{"compound": "Ba2CaPd", "space_group": "Pnna, no. 52", "method": "r²SCAN", "minimum Ca–Pd interatomic distance [Å]": 2.89, "minimum Ba–Pd interatomic distance [Å]": 3.11}
{"compound": "Ba2Pd5In4", "space_group": "Fmmm, no. 69", "method": "r²SCAN", "minimum Pd–In interatomic distance [Å]": 2.69, "minimum Ba–In interatomic distance [Å]": 3.50}
{"compound": "K3Sr2IrO6", "space_group": "C2/m, no. 12", "method": "r²SCAN", "minimum Ir–O interatomic distance [Å]": 1.96, "minimum Sr–O interatomic distance [Å]": 2.47, "minimum K–O interatomic distance [Å]": 2.65}
{"compound": "Cs3NaOs2O9", "space_group": "P63/mmc, no. 194", "method": "r²SCAN", "minimum Os–O interatomic distance [Å]": 1.79, "minimum Na–O interatomic distance [Å]": 2.50, "minimum Cs–O interatomic distance [Å]": 3.12}
{"compound": "BaPdZnGa", "space_group": "R3m, no. 160", "method": "r²SCAN", "minimum Pd–Ga interatomic distance [Å]": 2.56, "minimum Zn–Ga interatomic distance [Å]": 2.64, "minimum Ba–Pd interatomic distance [Å]": 3.25}
{"compound": "Ca3Ag6In5", "space_group": "Immm, no. 71", "method": "r²SCAN", "minimum Ag–In interatomic distance [Å]": 2.78, "minimum Ca–Ag interatomic distance [Å]": 3.20}
{"compound": "Ti4WC5", "space_group": "R-3m", "method": "r²SCAN", "minimum Ti–C interatomic distance [Å]": 2.15, "minimum W–C interatomic distance [Å]": 2.17}
{"compound": "MgTiCo4", "space_group": "F-43m, no. 216", "method": "r²SCAN", "distance between nearest cobalt atoms [Å]": 2.37, "minimum Mg–Co interatomic distance [Å]": 2.79, "minimum Ti–Co interatomic distance [Å]": 2.79}
{"compound": "NaCo(SO4)2", "space_group": "C2/m, no. 12", "method": "r²SCAN+U", "minimum S–O interatomic distance [Å]": 1.44, "minimum Co–O interatomic distance [Å]": 1.94, "minimum Na–O interatomic distance [Å]": 2.37}
{"compound": "RbTl2PaTe4", "space_group": "P2/m, no. 10", "method": "r²SCAN+rVV10", "minimum Pa–Te interatomic distance [Å]": 2.92, "minimum Tl–Te interatomic distance [Å]": 3.29, "minimum Rb–Te interatomic distance [Å]": 3.49}
{"compound": "Na3Mn3VSe8", "space_group": "R-3m, no. 166", "method": "r²SCAN", "minimum Mn–Se interatomic distance [Å]": 2.56, "minimum V–Se interatomic distance [Å]": 2.56, "minimum Na–Se interatomic distance [Å]": 2.95}
{"compound": "YSc2Zn6", "space_group": "P6/mmm, no. 191", "method": "r²SCAN", "distance between nearest zinc atoms [Å]": 2.44, "minimum Sc–Zn interatomic distance [Å]": 2.99, "minimum Y–Zn interatomic distance [Å]": 3.04}
{"compound": "Rb2VO2F3", "space_group": "Pnma", "method": "r²SCAN", "minimum V–O interatomic distance [Å]": 1.63, "minimum V–F interatomic distance [Å]": 1.86, "minimum Rb–F interatomic distance [Å]": 2.75}
{"compound": "Tl3In3VBr8", "space_group": "R-3m, no. 166", "method": "r²SCAN+U+rVV10", "minimum V–Br interatomic distance [Å]": 2.70, "minimum In–Br interatomic distance [Å]": 3.24, "minimum Tl–Br interatomic distance [Å]": 3.26}
{"compound": "BaPd2Au", "space_group": "R-3m, no. 166", "method": "r²SCAN", "minimum Pd–Au interatomic distance [Å]": 2.72, "minimum Ba–Pd interatomic distance [Å]": 2.97}
{"compound": "SrPuO2(SeO3)2", "space_group": "P-1", "method": "r²SCAN+U", "minimum Se–O interatomic distance [Å]": 1.67, "minimum Pu–O interatomic distance [Å]": 1.74, "minimum Sr–O interatomic distance [Å]": 2.45}
{"compound": "CePtCl6", "space_group": "C2/m, no. 12", "method": "r²SCAN+rVV10", "minimum Pt–Cl interatomic distance [Å]": 2.32, "minimum Ce–Cl interatomic distance [Å]": 2.52}
{"compound": "MnFePd6", "space_group": "P4/mmm, no. 123", "method": "r²SCAN", "minimum Fe–Pd interatomic distance [Å]": 2.72, "distance between nearest palladium atoms [Å]": 2.72, "minimum Mn–Pd interatomic distance [Å]": 2.74}
{"compound": "CaSc3Ru2", "space_group": "P4/mmm, no. 123", "method": "r²SCAN", "minimum Sc–Ru interatomic distance [Å]": 2.70, "distance between nearest calcium atoms [Å]": 3.26}
{"compound": "Pr11Ni4In9", "space_group": "Cmmm", "method": "r²SCAN", "minimum Pr–Ni interatomic distance [Å]": 2.84, "minimum Ni–In interatomic distance [Å]": 2.99, "minimum Pr–In interatomic distance [Å]": 3.26}
{"compound": "YMg5Pt6", "space_group": "P2/m, no. 10", "method": "r²SCAN", "minimum Mg–Pt interatomic distance [Å]": 2.73, "minimum Y–Pt interatomic distance [Å]": 2.84}
{"compound": "SrGaAtO6", "space_group": "P-31c, no. 163", "method": "r²SCAN", "minimum Ga–O interatomic distance [Å]": 1.99, "minimum At–O interatomic distance [Å]": 2.00, "minimum Sr–O interatomic distance [Å]": 2.55}
{"compound": "BaLaAl4", "space_group": "F-43m, no. 216", "method": "r²SCAN", "distance between nearest aluminum atoms [Å]": 2.92, "minimum La–Al interatomic distance [Å]": 3.43, "minimum Ba–Al interatomic distance [Å]": 3.44}
{"compound": "Pt3Au7", "space_group": "C2/m, no. 12", "method": "r²SCAN", "minimum Pt–Au interatomic distance [Å]": 2.82, "distance between nearest gold atoms [Å]": 2.85}
{"compound": "Ni5Se8", "space_group": "F-43m, no. 216", "method": "r²SCAN", "minimum Ni–Se interatomic distance [Å]": 2.29}
{"compound": "Cs2Sc2ZrTe6", "space_group": "C2/m, no. 12", "method": "r²SCAN+rVV10", "minimum Zr–Te interatomic distance [Å]": 2.91, "minimum Sc–Te interatomic distance [Å]": 2.93, "minimum Cs–Te interatomic distance [Å]": 3.75}
{"compound": "Tl2CeSmS4", "space_group": "P2/m, no. 10", "method": "r²SCAN+rVV10", "minimum Sm–S interatomic distance [Å]": 2.81, "minimum Ce–S interatomic distance [Å]": 2.85, "minimum Tl–S interatomic distance [Å]": 3.22}
{"compound": "Sc3FeGa3", "space_group": "C2/m, no. 12", "method": "r²SCAN", "minimum Fe–Ga interatomic distance [Å]": 2.40, "distance between nearest gallium atoms [Å]": 2.53, "minimum Sc–Ga interatomic distance [Å]": 2.81}
{"compound": "ordered YSe0.5S0.5", "space_group": "R3m, no. 160", "method": "r²SCAN", "minimum Y–S interatomic distance [Å]": 2.70, "minimum Y–Se interatomic distance [Å]": 2.94}
{"compound": "CmSbBr6", "space_group": "C2, no. 5", "method": "r²SCAN+rVV10", "minimum Sb–Br interatomic distance [Å]": 2.81, "Cm–Br nearest-neighbor distance [Å]": 2.86}
{"compound": "Ba2RhPt3Sb4", "space_group": "P-4m2, no. 115", "method": "r²SCAN", "minimum Pt–Sb interatomic distance [Å]": 2.70, "minimum Rh–Sb interatomic distance [Å]": 2.70, "minimum Ba–Rh interatomic distance [Å]": 3.54}
{"compound": "MgCoF4", "space_group": "I-42m, no. 121", "method": "r²SCAN+U", "minimum Mg–F interatomic distance [Å]": 1.97, "minimum Co–F interatomic distance [Å]": 2.02}